Formula & Space group & System & Functional & Result \\
\hline
Ca2SnO4 & Pbam & +3% (001) biaxial strain, out-of-plane dimension fixed & HSE06 hybrid DFT & mean distance to the nearest neighbour 2.182 Å; shortest distance from Ca to its first shell of neighbours 2.396 Å; longest distance from Ca to its first shell of neighbours 2.852 Å \\
Au2CuTiTe4 & I-42m & - & r2SCAN meta-GGA & density of states within about 0.2 eV of the Fermi level 0.696 states/eV per atom; shear modulus (Hill average) 4.97 GPa; Young's modulus (Hill average) 14.50 GPa; elastic constant C11 62.60 GPa; elastic constant C12 60.15 GPa; elastic constant C13 53.54 GPa \\